DFT results

compound	theory	remark	Allen-Feldman thermal conductivity (600 K) [W/(m K)]
In2O3/Al2O3-doped ZnO glass (15.2 mol% In2O3 and 6.1 mol% Al2O3)	r²SCAN+rVV10	a learned potential made the glass; this method failed its lab check; its conductivities tend to be low	0.861
Se88As12 glass	r²SCAN+rVV10	a learned potential made the glass; this method failed its lab check; its conductivities tend to be low	0.139